DFT results

Crystal & Space group & Functional & Formation energy from the elements [eV atom⁻¹] \\
\hline
trigonal vanadium tungsten ruthenium silicide V2WRu2Si & P-3m1, no. 164 & DFT-r2SCAN & -0.47 \\
CsZn2Cl5 & P31m & r²SCAN+rVV10 & -1.70 \\
monoclinic potassium hexaiodotellurate (K2TeI6) & P21/c, no. 14 & r²SCAN+rVV10 & -0.86 \\
monoclinic KRbTeSe2 & Cm, no. 8 & DFT-r2SCAN & -0.95 \\
ThPa3Co4Sn4 & P-43m & DFT-r2SCAN & -0.39 \\
trigonal intermetallic Li3PdPt2 & P-3m1, no. 164 & DFT-r2SCAN & -0.56 \\
monoclinic bismuth zinc palladium oxide Bi2ZnPdO6 & P21/c, no. 14 & DFT-r2SCAN & -1.09 \\
monoclinic BeN3Cl & P2/c, no. 13 & r²SCAN+rVV10 & -0.45 \\
tetragonal lutetium gold telluride LuAuTe2 & P-421m, no. 113 & r²SCAN+rVV10 & -0.93 \\
ThMg2Sn2 & P-3m1 & r²SCAN+rVV10 & -0.43 \\
ThCo2Ir3 & P6/mmm & DFT-r2SCAN & -0.40 \\
tetragonal ordered Na0.5Li2.5Sb & P4/mmm, no. 123 & DFT-r2SCAN & -0.71 \\